Computed values

TaN (space group P-62m), Cl migration by the interstitial mechanism, at rest Cl takes a site of N and pushes that atom out, in the fastest direction, nearly isotropic, under 1 bar of Cl2, as if the solution stayed dilute and no compound formed / r2SCAN+rVV10 + harmonic transition-state theory on rescaled r2SCAN geometries and vibrations (remark: not checked against measurements; the small cell strains the interstitial, raising its energy; the small cell strains the saddle, raising its energy; one saddle of the network is mostly a move of host atoms, with an assumed prefactor; a lower path may have been missed) / log₁₀ of the permeability Φ (atoms m⁻¹ s⁻¹) at 100 °C: -127.8 / log₁₀ of the permeability Φ (atoms m⁻¹ s⁻¹) at 400 °C: -62.9 / log₁₀ of the permeability Φ (atoms m⁻¹ s⁻¹) at 800 °C: -32.7
H-covered Ge(001)-2×1, with its top layer of Si, band of the bend of H bonded to two Si (mixed with the bend of SiH bonded to two Ge; the higher in wavenumber of 2 such; one mode per cell) at the reacting site after the step H* + H* → H2(g) (with both atoms from the first of two neighbouring top atoms that aren't dimerised (SiH-H and SiH-H); each site atom also has an outer H), A<sub>cell</sub> = 2.6 nm² / rev-vdW-DF2 (remark: not checked against measurements; the product may have lower forms) / IR intensity per cell from the dynamic dipole normal to the surface: 1.9 km/mol
amorphous multicomponent oxide with In, Ga and Zn cations in a mole ratio of 3:1:2, O atom (of a hydroxyl; neighbours In at 2.32 Å (which has 6 O), In at 2.34 Å (6 O), In at 2.36 Å (6 O); H at 0.972 Å; 0.97 Å from the defect) at interstitial H (charge +1; as a hydroxyl; nearest metals In at 2.6 Å, In at 2.6 Å, In at 2.7 Å, In at 3.1 Å and In at 3.3 Å) / LAK on r2SCAN geometries (remark: such values missed their lab check; a learned potential made the glass) / ¹⁷O quadrupolar coupling constant C_Q: -6.05 MHz / η (EFG): 0.37
bare Cu2O(111), ordered monolayer of the carboxylic acid C13H26O2 (R-COOH → RCOO* + H*, R = dodecyl, H* on a surface anion) / BEEF-vdW on rev-vdW-DF2 geometries (remark: not checked against measurements; a non-stoichiometric surface may be more stable; a small difference, which magnifies errors; at one density or more, not every molecule is bonded to the surface; at one density or more, protons moved, so the layer isn't quite the equation's product; at one density or more, includes a rearrangement of the surface) / grafting energy per additional molecule between grafting densities of 3.23 and 4.84 nm⁻² (negative = favourable): -0.8 eV
the third transition state in the aqueous cleavage of the Si-N bond of Si(NH2)2(OH)-NHSiH3 (a cluster model of silicon nitride) by F⁻ with NH4⁺, 3 further explicit waters, etchant at 1 mol/L, its parts already together, associative path; at this point: H transfer / B3LYP-D4/C-PCM / interatomic distance r(Si-N) for the bond to the departing group: 1.742 Å / magnitude of the unstable-mode frequency: 542 cm-1
gas-phase dissociative electron attachment e⁻ + AsEt2 → AsEt + C2H5⁻ / ωB97M-V//ωB97X-D3(BJ) (remark: not checked against measurements) / thermodynamic threshold (T = 0 K): 2.68 eV
MgO (magnesia), Pt<sub>Mg</sub>, in the q = +2 charge state / DFT (PBEsol) / on-site IFC of Pt (isotropic): 43.3 eV/Å²
NbGa<sub>3</sub> (space group I4/mmm, tetragonal), geometry optimized at the r²SCAN level / HSE06 hybrid DFT / resistivity–mean free path product for transport along a, constant-λ approximation: 66.9 ×10⁻¹⁶ Ω m² / c-axis ρ₀λ figure of merit in the constant-mean-free-path approximation: 58.4 ×10⁻¹⁶ Ω m² / ρλ product (constant mean free path, from the direction-averaged conductivity): 63.8 ×10⁻¹⁶ Ω m²
W at the coincidence interface of Ru(0001) with Al-terminated α-Al2O3(0001), one solute per 0.76 nm² of interface, lattice-matched at 3:1 surface cells with a 30° twist, mismatch strain of -1.6% and -1.6% taken up by Al<sub>2</sub>O<sub>3</sub> / DFT (PBEsol) (remark: not checked against measurements; an idealized interface, with no sites tried inside the Al2O3; the cell's two interfaces act on each other across the thin layer) / ΔE<sub>seg</sub> for the most stable segregation site, bulk Ru substitutional reference (negative = attractive): -0.37 eV
CCHCHCHCH(C)O* dissociation into CHCHCHC* and CCHO* on Ru(10-11) / harmonic transition-state theory on RPBE//rev-vdW-DF2 / log10 of the forward rate constant in s⁻¹ at 200 °C: 9.2 / log10 of the forward rate constant in s⁻¹ at 300 °C: 9.9 / log10 of the forward rate constant in s⁻¹ at 400 °C: 10.5 / log10 of the reverse rate constant in s⁻¹ at 300 °C, per site at unit coverages: 1.2
GaMe3 adsorbed on Si0.5Ge0.5(100), with OH on each dimer's Si and H on its Ge, on alternate sides of the row, coverage 0.82 per nm², intact / r2SCAN+rVV10 (remark: not checked against measurements; one random arrangement of the alloy) / adsorption energy (negative if bound): -1.02 eV
gas-phase dissociative electron attachment e⁻ + GaMe(hfac) → GaMe + hfac⁻, hfac: hexafluoroacetylacetonato / r2SCAN-D4//ωB97X-D3(BJ) (remark: not checked against measurements) / thermodynamic threshold (T = 0 K): -0.51 eV